YCo₂Ga₂ (space group Cmme), Zr_Y defect, sublattice concentration 1/6 | vdW-DF-cx (remark: doubtful: it includes the strain energy of another functional's geometry) | substitutional energy: 0.73 eV
K₃Ta₂PbO₉ (space group P3̄m1), Y_K defect (site 1 of 2), sublattice concentration 1/6 | r2SCAN+SOC | substitutional energy: -7.64 eV